We ran r2SCAN on Sc2MoO6 (scandium molybdenum oxide) (#121) and found that its hole mass (harmonic mean over directions) is 1.924 m_e.

We ran PBEsol on CsKSb2O4 (C2) and found that its volume is 22.2 Å³/atom.

We ran SCAN on CaLuGaSi (calcium lutetium gallium silicide) (#38) (remark: doubtful: it includes the strain energy of another functional's geometry) and found that its formation energy is -0.58 eV/atom.

When WNi2 intermetallic (#71) (-2% biaxial strain in the (001) plane) is calculated with SevenNet-0 (machine-learned potential), the lowest optical phonon at the zone centre (negative if imaginary) is 140.1 cm⁻¹.

When TiNbZn2 intermetallic (#123) is calculated with HSE12, the density of states within about 0.2 eV of the Fermi level is 0.419 states/eV per atom, the mean Fermi velocity is 5.766 10⁵ m/s, the shear modulus (Hill average) is 73.70 GPa, the Young's modulus (Hill average) is 187.4 GPa, the elastic constant C11 is 208.4 GPa and the elastic constant C12 is 102.9 GPa.

When CaPdPtGa2 intermetallic (#119) is calculated with optB88-vdW (remark: doubtful: it includes the strain energy of another functional's geometry), the formation energy is -0.76 eV/atom.

We ran r2SCAN on CdInPS (R3m) and found that its lattice constant a is 4.164 Å, its lattice constant c is 20.47 Å, its density is 4.704 g/cm³ and its mean distance to the nearest neighbour is 2.536 Å.

When PbFeO3 (lead iron oxide) (#221) is calculated with r2SCAN, the lowest optical phonon at the zone centre (negative if imaginary) is 26.12 cm⁻¹.

We ran PBEsol on Ga2Al2P3As (#156) and found that its volume is 20.9 Å³/atom.

We ran r2SCAN on KSnSb (potassium tin antimonide) (#160) (remark: doubtful) and found that its mean electron effective mass is 0.09 m_e.

We ran WC on PbCaS2 (lead calcium sulfide) (#166) and found that its elastic constant C13 is 44.77 GPa, its elastic constant C33 is 97.82 GPa, its elastic constant C44 is 49.89 GPa, its Poisson's ratio (Hill average) is 0.254, its longitudinal speed of sound in a polycrystal is 4.537 km/s and its transverse speed of sound in a polycrystal is 2.604 km/s.

We ran B1WC on magnesium cyanamide (#194) (+1.5% shear strain between [1-100] and [11-20]) and found that its calculated smallest direct gap is 5.256 eV.

When AlB2N2P (I-4m2) (-3% uniaxial strain along [110]) is calculated with HSE06, the calculated smallest direct gap is 2.216 eV.

We ran BEEF-vdW on CaCdLaAg intermetallic (#99) and found that its volume is 29.0 Å³/atom.

When CoFeSb (P4/nmm) is calculated with PET-OMat-S (machine-learned potential), the bulk modulus is 94 GPa.

We ran r2SCAN on Cd6HfO8 (cadmium hafnium oxide) (#225) and found that its density is 7.875 g/cm³, its mean distance to the nearest neighbour is 2.231 Å, its lattice constant a is 9.388 Å and its mean distance from Cd to its 6 nearest neighbours is 2.356 Å.

We ran PBEsol on CdY2PbO6 (cadmium yttrium lead oxide) (#146) (on the lattice of CdBi2PbO6) and found that its calculated band gap is 1.31 eV.

When In3BP4 (#25) is calculated with PBEsol, the mean electron effective mass is 0.29 m_e.

When VPd2Cu intermetallic (#123) is calculated with PBEsol, the volume is 13.3 Å³/atom.

When Li5CuO2Te (#123) is calculated with PBEsol, the formation energy is -1.32 eV/atom.

We ran PBEsol on NbZn6Sn (P4/mmm) and found that its density of states within about 0.2 eV of the Fermi level is 0.390 states/eV per atom, its elastic constant C11 is 161.1 GPa, its elastic constant C12 is 69.12 GPa, its elastic constant C13 is 58.08 GPa, its elastic constant C33 is 127.3 GPa and its elastic constant C44 is -4.51 GPa.

We ran PBEsol on Ta2Mo2GeSi (P4mm) and found that its formation energy is -0.28 eV/atom.

We ran PBEsol on MgCd2ZnSO3 (Pm) and found that its calculated smallest direct gap is 0.425 eV.

We ran PET-OMat-S (machine-learned potential) on Hf4CoP (hafnium cobalt phosphide) (#97) and found that its formation energy is -0.63 eV/atom.